[r2SCAN meta-GGA] low-density amorphous structure of InGaZnO4 at 5.53 grams per cubic centimetre, O atom (bonded to 1 In and 2 Zn; 3.31 Å from the defect) at an O vacancy (charge +2; the missing O was bonded to 2 Ga and 2 Zn; nearest metals Zn at 2.1 Å, Ga at 2.3 Å, Ga at 2.4 Å, Zn at 2.4 Å and Ga at 2.9 Å) (remark: such values missed their lab check; a learned potential made the glass): C_Q (e²qQ/h) of ¹⁷O = 5.33 MHz, asymmetry ηQ of the quadrupole coupling tensor = 0.65